DFT results

Q: What does DFT-r2SCAN give for Au3Ga2Bi (Pmmn)?
A: The L* value is 87, the a* value is 0.00, the CIELAB b* is 1 and the chroma C* is 1.